First-principles data

SrMgTaPt2 in I-4m2; r²SCAN; formation energy -0.64 eV per atom
magnesium zinc telluride MgZn5Te6 in Pmm2, No. 25; PBEsol; reciprocal of the direction-averaged inverse hole effective mass 0.212 m0; G_Hill 21.02 GPa; E_VRH 54.96 GPa; Poisson's ratio from the Hill-averaged bulk and shear moduli 0.307; longitudinal sound speed in the polycrystalline material 3.749 km s⁻¹
ordered AlP0.4As0.4Sb0.2 in R3m, No. 160; PET-MAD-S 1.6 (machine-learned potential); softest optical mode frequency at q = 0 (negative if unstable) 48.41 1/cm; directionally averaged lattice thermal conductivity κL at 300 K 31.46 W m⁻¹ K⁻¹; κL perpendicular to c at 300 K 38.92 W m⁻¹ K⁻¹; lattice thermal conductivity in the c direction at 300 K 16.54 W m⁻¹ K⁻¹; direction-averaged lattice contribution to the thermal conductivity at 300 K with every element isotopically pure 31.68 W m⁻¹ K⁻¹
Lu-Cu-In compound LuCuIn3 in I4mm, No. 107; WC; density of states N(E) averaged over approximately EF ± 0.2 eV 0.258 states/eV per atom
Cd2MnICl5 in Cm, No. 8; optB86b-vdW; magnetization M 0.56 μ_B/atom
RbK2I3 in P-3m1; r²SCAN; theoretical smallest direct gap 4.517 eV
PtGe3S4Se2Te2 in P1; HSE06+D3(BJ); theoretical band gap 0.66 eV
Zn-Zr compound ZnZr3 in Pmm2, No. 25; r²SCAN; density 6.691 g/cm³; average nearest-neighbor distance 3.010 Å; unit-cell parameter a 3.113 Å; cell parameter along the b axis 5.055 Å; length of lattice vector c 5.347 Å; average of the 12 shortest interatomic distances from the Zn site 3.091 Å
calcium zinc tungsten oxide Ca2ZnWO6 in I4/m, No. 87; r²SCAN (remark: doubtful); birefringence (ne − no) 0.015
ordered Ga0.75Al0.25As0.75Sb0.25 in R3m, No. 160, strained +2.4% in shear between [0001] and [1-100]; PBEsol (remark: without LO-TO splitting); highest-frequency Γ mode without LO–TO splitting 338 1/cm
Mo-Pt-Ni compound MoPtNi2 in I-4m2, No. 119; PBEsol; formation energy -0.21 eV per atom
magnesium zirconium oxide Mg2ZrO4 in Imma, No. 74; r2SCAN+D3(BJ)-ATM; average volume per atom 11.7 Å3/atom